DFT results

When O on the C site in 4H-SiC (Wyckoff 2b site, 4-fold coordinated by Si, mean neighbour distance 1.88 Å) is calculated with DD-RSH-CAM (remark: a further charge may be stable), the highest stable charge is 2 e and the lowest stable charge is 0.00 e.